Task: estimate the r2SCAN+rVV10 result for the short-circuited Ir/o-Hf₀.₅Zr₀.₅O₂/Ir heterostructure (polar Pca2_1 phase, all layers (111)-oriented) (6 cation planes thick, ordered alloy, fcc Ir strained to fit the film, abrupt single-domain model, polarization counted from cubic fluorite, polarized from bottom to top, with one O vacancy just above cation plane 4 from the bottom (by its place in the cubic fluorite), on a site that is threefold in the bulk, one per 45 Å², neutral cell, planes counted from the interface that the polarization points away from) (remark: not checked against measurements; the defect may be spread over several sites).
Answer: out-of-plane polar cation-anion offset in cation plane 1 -0.18 Å, out-of-plane polar cation-anion offset in cation plane 2 -0.11 Å, out-of-plane polar cation-anion offset in cation plane 3 -0.09 Å, out-of-plane polar cation-anion offset in cation plane 4 0.06 Å, out-of-plane polar cation-anion offset in cation plane 5 0.19 Å and out-of-plane polar cation-anion offset in cation plane 6 0.27 Å

Task: estimate the r2SCAN+rVV10 result for a wurtzite AlN(0001) capacitor with short-circuited Pt(111) electrodes (8 cation planes thick, fcc Pt strained to fit the film, abrupt single-domain model, with 1/3 N added for each outermost cation at its top interface, polarized away from the top interface, planes counted from the interface that the polarization points away from) (remark: not checked against measurements; an electrode reconstructed).
Answer: out-of-plane polar cation-anion offset in cation plane 1 0.54 Å, out-of-plane polar cation-anion offset in cation plane 2 0.60 Å, out-of-plane polar cation-anion offset in cation plane 3 0.60 Å, out-of-plane polar cation-anion offset in cation plane 4 0.60 Å, out-of-plane polar cation-anion offset in cation plane 5 0.60 Å and out-of-plane polar cation-anion offset in cation plane 6 0.60 Å

Q: What does r2SCAN+rVV10 give for a shorted capacitor of wurtzite Al0.67Sc0.33N (0001) on Mo(110) and under Ru(0001) (8 cation planes thick, ordered alloy with zigzag chains of the rarer cation, bcc Mo and hcp Ru strained to fit the film, abrupt single-domain model, polarized toward the top interface, planes counted from the interface that the polarization points away from) (remark: not checked against measurements)?
A: The out-of-plane polar cation-anion offset in cation plane 1 is 0.55 Å, the out-of-plane polar cation-anion offset in cation plane 2 is 0.52 Å, the out-of-plane polar cation-anion offset in cation plane 3 is 0.52 Å, the out-of-plane polar cation-anion offset in cation plane 4 is 0.52 Å, the out-of-plane polar cation-anion offset in cation plane 5 is 0.52 Å and the out-of-plane polar cation-anion offset in cation plane 6 is 0.52 Å.